Calculated properties

According to ωB97X-D3(BJ), the formation of RhHCl₂(CO)₃ from RhH(CO)₃ and Cl₂ by gas-phase oxidative addition has a Rh Hirshfeld charge (first reactant) of 0.07 e, a length of the reacting Cl–Cl bond in the second reactant of 1.98 Å, a Mayer bond order for the Cl-Cl bond of the second reactant that undergoes reaction of 1.10 and a Hirshfeld partial charge on Cl at the reaction site of the second reactant of 0 e.
According to ωB97X-D3(BJ), the gas-phase reaction of Rh(hfac)(CO)₂ with SiH₂Cl₂ to give RhH(SiHCl₂)(hfac)(CO)₂ (hfac: hexafluoroacetylacetonate) has a Rh Hirshfeld charge (first reactant) of 0.25 e, a Si–H bond length (reacting bond, second reactant) of 1.47 Å, a Mayer bond index for the Si-H bond that reacts in the second reactant of 0.94 and a charge on the silicon centre in the second reactant by Hirshfeld partitioning of 0.35 e.
According to ωB97X-D3(BJ), the oxidative addition of CH₃CH₂I to Rh(hfac)(CO)₂ in the gas phase, giving Rh(C₂H₅)(hfac)I(CO)₂ (hfac: hexafluoroacetylacetonate) has a Rh Hirshfeld charge (first reactant) of 0.25 e, a C–I bond length (reacting bond, second reactant) of 2.13 Å, a Mayer bond index for the C-I bond that reacts in the second reactant of 1.03 and a Hirshfeld partial charge on C at the reaction site of the second reactant of -0.08 e.